First-principles data

Task: estimate the r2SCAN meta-GGA result for KZnBe3F9 (P-6c2).
Answer: Kurtz–Perry effective second-harmonic generation coefficient d_KP 0.04 pm/V, maximum SHG coefficient d for parallel pump and harmonic polarizations 0.06 pm/V and Miller coefficient 0.068 pm/V

Q: What does r2SCAN meta-GGA give for O4 Se1 Te1 (Cc)?
A: The Kurtz–Perry effective second-harmonic generation coefficient d_KP is 5.23 pm/V, the maximum SHG coefficient d for parallel pump and harmonic polarizations is 9.68 pm/V and the Miller coefficient is 0.141 pm/V.

Task: estimate the r2SCAN meta-GGA result for B1 Be2 F2 Na1 O3 (C2).
Answer: Kurtz–Perry effective second-harmonic generation coefficient d_KP 0.40 pm/V, maximum SHG coefficient d for parallel pump and harmonic polarizations 0.58 pm/V and Miller coefficient 0.276 pm/V

Task: estimate the r2SCAN meta-GGA result for Ca4 Hf4 O11 (Pm).
Answer: Kurtz–Perry effective second-harmonic generation coefficient d_KP 14.5 pm/V, maximum SHG coefficient d for parallel pump and harmonic polarizations 20.6 pm/V and Miller coefficient 0.197 pm/V

Q: What does r2SCAN meta-GGA give for Na10Be4Si4O17 (P-43m)?
A: The Kurtz–Perry effective second-harmonic generation coefficient d_KP is 0.22 pm/V, the maximum SHG coefficient d for parallel pump and harmonic polarizations is 0.31 pm/V, the optical index n is 1.565 and the Miller coefficient is 0.074 pm/V.

Q: What does r2SCAN meta-GGA give for P2 Pd1 S6 (C2)?
A: The Kurtz–Perry effective second-harmonic generation coefficient d_KP is 135 pm/V, the maximum SHG coefficient d for parallel pump and harmonic polarizations is 202 pm/V and the Miller coefficient is 0.137 pm/V.

Q: What does r2SCAN meta-GGA give for P2Se2O9 (Cc)?
A: The Kurtz–Perry effective second-harmonic generation coefficient d_KP is 3.62 pm/V, the maximum SHG coefficient d for parallel pump and harmonic polarizations is 5.69 pm/V and the Miller coefficient is 0.138 pm/V.

Q: What does r2SCAN meta-GGA give for B3 K1 O9 Sr4 (Ama2)?
A: The Kurtz–Perry effective second-harmonic generation coefficient d_KP is 0.49 pm/V, the maximum SHG coefficient d for parallel pump and harmonic polarizations is 0.84 pm/V and the Miller coefficient is 0.068 pm/V.

Task: estimate the r2SCAN meta-GGA result for ordered WSe0.5S1.5 (P-6m2).
Answer: Kurtz–Perry effective second-harmonic generation coefficient d_KP 2.99 pm/V, maximum SHG coefficient d for parallel pump and harmonic polarizations 4.33 pm/V and Miller coefficient 0.003 pm/V

Q: What does r2SCAN meta-GGA give for CsSmGeS4 (P212121)?
A: The Kurtz–Perry effective second-harmonic generation coefficient d_KP is 0.46 pm/V, the maximum SHG coefficient d for parallel pump and harmonic polarizations is 0.63 pm/V and the Miller coefficient is 0.011 pm/V.

Task: estimate the r2SCAN meta-GGA result for Li1 Mo1 O4 Rb1 (Cc).
Answer: Kurtz–Perry effective second-harmonic generation coefficient d_KP 1.13 pm/V, maximum SHG coefficient d for parallel pump and harmonic polarizations 1.81 pm/V and Miller coefficient 0.315 pm/V

Q: What does r2SCAN meta-GGA give for Hf2Sb2S7 (Imm2)?
A: The Kurtz–Perry effective second-harmonic generation coefficient d_KP is 21.3 pm/V, the maximum SHG coefficient d for parallel pump and harmonic polarizations is 29.3 pm/V and the Miller coefficient is 0.054 pm/V.